With r2SCAN+rVV10, we obtain for KPuBr6 [R-3] a volume per atom of 35.6 Å³ per atom.

With r2SCAN, we obtain for Ce5Al [P6/mmm] a volume per atom of 26.1 Å³ per atom.

With r2SCAN+rVV10, we obtain for K4InNp3S8 [R-3m] a volume per atom of 26.4 Å³ per atom.

Calculations on Ba3In2Sn2 [Immm] with r2SCAN yield a volume per atom of 38.5 Å³ per atom.